DFT results

crystal & system & functional & remark & ΔE(stoichiometric → N-rich interface), with N taken from N$_{2}$ at 0 K, uncorrected [eV per N added] \\
\hline
(0001)-oriented wurtzite Al$_{0.67}$Sc$_{0.33}$N between shorted (111)-oriented platinum electrodes & 8 cation planes thick, ordered alloy with zigzag chains of the rarer cation, fcc Pt strained to fit the film, single domain, with 1 N added for each outermost cation at its top interface, polarized toward the top interface & PBEsol on r2SCAN+rVV10 geometries & not checked against measurements; includes any change in the interface's reconstruction & 0.59 \\
(0001)-oriented wurtzite Al$_{0.67}$Sc$_{0.33}$N between shorted (110)-oriented molybdenum electrodes & 8 cation planes thick, ordered alloy with zigzag chains of the rarer cation, bcc Mo strained to fit the film, abrupt single-domain model, with 2/3 N added for each outermost cation at its top interface, polarized away from the top interface & LDA on r2SCAN+rVV10 geometries & not checked against measurements; an electrode reconstructed; includes any change in the interface's reconstruction & -1.09 \\